α-cristobalite SiO2(101) with a single-silanol surface concentration of 4.9 × 10¹⁴ cm⁻², reaction O-WF5* + glycol → O-WF4(OCH2CH2OH)* + HF (co-reactant's ligand exchange; following O-H* + WF6 → O-WF5* + HF; the grafted W is bonded to one O of the surface), 1.63 nm² cell by HSE06-D3(BJ)//r2SCAN+rVV10 with a ωB97M-V cluster correction (remark: r2SCAN+rVV10 missed its lab check on barriers) -> activation energy from the adsorbed state 0.92 eV, barrier height measured from the separated reactants -0.15 eV, reverse activation barrier Ea,r with respect to the adsorbed products 0.84 eV
zinc-blende phase of AlN in which magnesium substitution for 18.8% of the cations is compensated by vacancies on 6.25% of the nitrogen sublattice, stress-free, one quasi-random Al39Mg9N45 cell by HSE06 on r2SCAN+rVV10 geometries (remark: not checked against measurements) -> relative energy with respect to the wurtzite phase 110.1 meV per formula unit